## bulk Al0.75Y0.25N in the B4 (wurtzite) phase, ordered alloy with zigzag chains of the rarer cation, stress-free
PBEsol on r2SCAN+rVV10 geometries results
remark: not checked against measurements
optical permittivity normal to (0001): 5.39